Simulation summary

* LiSb (P4/mmm, No. 123), Au replacing Li, substitution level 1/16: r2SCAN meta-GGA (remark: doubtful) energy of substitution 1.70 eV
* W2MoN3 (P3m1), Sb substituting for Mo (site 2 of 2), 1 in 8: GGA-PBEsol (remark: doubtful: it includes the strain energy of another functional's geometry) energy of substitution 2.71 eV
* rock-salt CdS (Fm-3m, No. 225), In replacing Cd, substitution level 1/16: PET-OMAD-S (machine-learned potential) energy of substitution -0.18 eV
* GeSc₂Se₂Te₂ (R3m, No. 160), P replacing Se (3-fold site), substitution level 1/8: rVV10 energy of substitution 1.41 eV
* LaB₆ (Pm-3m, No. 221), Zr replacing La, substitution level 1/8: GGA-PBEsol energy of substitution 3.37 eV
* SnSSe (P3m1), Cl substituting for Se (site 1 of 2), 1 in 8: PBE+D3(BJ) (remark: doubtful) energy of substitution -0.82 eV
* Hg₂MgLi₄Ge (R3m, No. 160), Pb replacing Hg (8-fold site), substitution level 1/8: r2SCAN meta-GGA (remark: doubtful: it includes the strain energy of another functional's geometry) energy of substitution 0.22 eV
* TiWSiGe (Pmm2, No. 25), Mo replacing W, substitution level 1/8: GGA-PBEsol energy of substitution -0.45 eV
* NiCoTiSi₆ (P3m1, No. 156), Fe replacing Co, substitution level 1/4: PET-OMat-S (machine-learned potential) energy of substitution 0.36 eV
* ScNaO₂ (R-3m, No. 166), Mg replacing Na, +4.5% (0001) epitaxial strain, dopant fraction 1/7: GGA-PBEsol energy of substitution 1.06 eV
* Al4P3As (Amm2), Cd substituting for Al (next to 4 P), under -1.2% of biaxial strain in the (001) plane, 1 in 16: PET-MAD-S 1.6 (machine-learned potential) energy of substitution 1.56 eV
* Bi₃SbSeTe₅ (P1, No. 1), Hg replacing Sb, substitution level 1/4: r²SCAN+rVV10 energy of substitution 0.53 eV
* GeSb2Se4 (R3m), As substituting for Se (next to 3 Sb), 1 in 16: vdW-DF-cx (remark: doubtful: it includes the strain energy of another functional's geometry) energy of substitution 0.44 eV
* SnSi₅ (P3m1, No. 156), As replacing Si (site 2 of 5), substitution level 1/20: GGA-PBE energy of substitution 0.33 eV
* Hf₂CH (R-3m, No. 166), O replacing C, substitution level 1/7: rSCAN (remark: doubtful: it includes the strain energy of another functional's geometry) energy of substitution -2.81 eV
* ZrTiGe2O8 (Immm), Al substituting for Ge, 1 in 6: GGA-PBE (remark: doubtful) energy of substitution -1.92 eV
* Mo₄S₇Se (Pm, No. 6), Re replacing Mo (site 3 of 4), substitution level 1/8: PBE+D3(BJ) energy of substitution 1.90 eV
* ZrHfN₂ (P-6m2, No. 187), vanadium replacing Zr, substitution level 1/9: r2SCAN meta-GGA energy of substitution 2.19 eV
* NbTiSr₂O₆ (I4/m, No. 87), Ba replacing Sr, substitution level 1/6: vdW-DF-cx (remark: doubtful: it includes the strain energy of another functional's geometry) energy of substitution 0.08 eV
* Al₆P₄AsSb (Cm, No. 8), S replacing P (site 2 of 4), substitution level 1/12: GGA-PBE (remark: doubtful: it includes the strain energy of another functional's geometry) energy of substitution 0.52 eV
* Zn₃SnMg₂S₃Se₃ (P31m, No. 157), As replacing Se, substitution level 1/9: r2SCAN meta-GGA (remark: doubtful: it includes the strain energy of another functional's geometry) energy of substitution 1.33 eV
* CuInTe2 (I-42d), Zn substituting for In, 1 in 8: GGA-PBE energy of substitution 0.03 eV
* MoTiN₂ (P-6, No. 174), In replacing Mo (site 1 of 3), substitution level 1/9: GGA-PBEsol energy of substitution 3.60 eV
* NiPtIr₂Si₄ (Pm, No. 6), Al replacing Si (site 2 of 4), substitution level 1/16: MACE-MPA-0 (machine-learned potential) energy of substitution -0.21 eV
* ZrS (P4/nmm), Te substituting for S, 1 in 16: SevenNet-0 (machine-learned potential) energy of substitution 1.58 eV
* In₂SeS (R3m, No. 160), P replacing S (site 1 of 2), substitution level 1/8: MACE-MPA-0+D3(BJ) (machine-learned potential) energy of substitution 1.59 eV
* cubic SnBaO₃ (Pm-3m, No. 221), Tl replacing Ba, substitution level 1/8: GGA-PBEsol energy of substitution 6.34 eV
* TiSi (Cmmm, No. 65), Zr replacing Ti, substitution level 1/16: GGA-PBEsol energy of substitution 0.18 eV
* ZrBaO₃ (I4/mcm, No. 140), Sc replacing Zr, substitution level 1/6: r2SCAN meta-GGA energy of substitution 2.72 eV
* TaC (P6₃mc, No. 186), B replacing C (site 1 of 2), substitution level 1/16: GGA-PBE (remark: doubtful) energy of substitution 1.07 eV
* GeP, Si substituting for Ge (site 3 of 3) in a sheet, 1 in 18: PET-OMat-S (machine-learned potential) energy of substitution -0.27 eV
* cubic AlN (F-43m, No. 216), Cd replacing Al, substitution level 1/27: PET-OMat-S (machine-learned potential) energy of substitution 5.45 eV